- NaOsO2F2 in P21/c: r²SCAN shifted to the HSE06 gap computed optical absorption onset relative to Eg 0.12 eV, energy at which direct absorption first reaches 10 per micrometre 2.23 eV, direct optical absorption coefficient α at λ = 589 nm 0.00 per μm, maximum theoretical PV efficiency for a 0.5-micrometer-thick absorber (direct absorption only) 18.7 %
- K2BaSb2O7 in I4/mmm: r²SCAN shifted to the HSE06 gap computed optical absorption onset relative to Eg 0.36 eV, energy at which direct absorption first reaches 10 per micrometre 2.93 eV, direct optical absorption coefficient α at λ = 589 nm 1.3 per μm, maximum theoretical PV efficiency for a 0.5-micrometer-thick absorber (direct absorption only) 16.1 %